Simulation summary

compound & space group & theory & result \\
\hline
Tl2SnSe5 & I4/mcm & the study of doping limits (r2SCAN+rVV10, against HSE06's band edges) & p-type Fermi-level pinning energy above the valence-band maximum -0.34 eV \\
RbTmW$_{2}$O$_{8}$ (rubidium thulium double tungstate) & C2/c, No. 15 & the study of doping limits (r2SCAN, against HSE06's band edges) & p-type Fermi-level pinning energy above the valence-band maximum 1.50 eV; n-type pinning energy below the CBM 0.09 eV \\
Zn$_{3}$BeS$_{4}$ & I$\bar{4}$2m, No. 121 & the study of doping limits (r2SCAN, against HSE06's band edges) & p-type Fermi-level pinning energy above the valence-band maximum -0.20 eV; n-type pinning energy below the CBM 0.707 eV \\
SrIn$_{2}$Se$_{2}$S$_{2}$ & Cccm, No. 66 & the study of doping limits (r2SCAN+rVV10, against HSE06's band edges) & p-type Fermi-level pinning energy above the valence-band maximum 0.54 eV \\
Ga$_{2}$SiTe & P$\bar{4}$m2, No. 115 & the study of doping limits (r2SCAN+rVV10, against HSE06's band edges) & p-type Fermi-level pinning energy above the valence-band maximum 0.18 eV; n-type pinning energy below the CBM -0.19 eV \\
CdZn$_{2}$O$_{3}$ & Cmc2$_{1}$, No. 36 & the study of doping limits (r2SCAN, against HSE06's band edges) & p-type Fermi-level pinning energy above the valence-band maximum 0.22 eV; n-type pinning energy below the CBM -1.67 eV; lower of the n-type and p-type doping limits -1.67 eV \\
GeSi7 & I213 & the study of doping limits (r2SCAN, against HSE06's band edges) & p-type Fermi-level pinning energy above the valence-band maximum -1.40 eV; n-type pinning energy below the CBM -1.10 eV \\
Ba$_{3}$Co(CN)$_{3}$ & P6$_{3}$/m, No. 176 & the study of doping limits (r2SCAN, against HSE06's band edges) & p-type Fermi-level pinning energy above the valence-band maximum -0.35 eV \\
Cu2MgSnSe4 & I-42m & the study of doping limits (r2SCAN+rVV10, against HSE06's band edges) & p-type Fermi-level pinning energy above the valence-band maximum 0.12 eV; n-type pinning energy below the CBM 0.364 eV \\
Bi$_{4}$O$_{7}$ & P$\bar{1}$, No. 2 & the study of doping limits (r2SCAN, against HSE06's band edges) & p-type Fermi-level pinning energy above the valence-band maximum 0.61 eV \\
Cd$_{4}$BeTe$_{5}$ & R3m, No. 160 & the study of doping limits (r2SCAN+rVV10, against HSE06's band edges) & p-type Fermi-level pinning energy above the valence-band maximum -0.25 eV; n-type pinning energy below the CBM 0.67 eV \\
AlGeSe3 & P-31m & the study of doping limits (r2SCAN+rVV10, against HSE06's band edges) & p-type Fermi-level pinning energy above the valence-band maximum 0.45 eV \\
Sb2Si3O9 & P63/m & the study of doping limits (r2SCAN+rVV10, against HSE06's band edges) & p-type Fermi-level pinning energy above the valence-band maximum 0.58 eV \\
A-type Pr2O3 & P-3m1 & the study of doping limits (r2SCAN, against HSE06's band edges) & p-type Fermi-level pinning energy above the valence-band maximum 1.11 eV \\
CaCN$_{2}$ (calcium cyanamide) & R$\bar{3}$m, No. 166 & the study of doping limits (r2SCAN, against HSE06's band edges) & p-type Fermi-level pinning energy above the valence-band maximum 0.97 eV; n-type pinning energy below the CBM -0.01 eV \\
BiInTe & Pnma & the study of doping limits (r2SCAN+rVV10, against HSE06's band edges) & p-type Fermi-level pinning energy above the valence-band maximum -0.16 eV; n-type pinning energy below the CBM -0.20 eV \\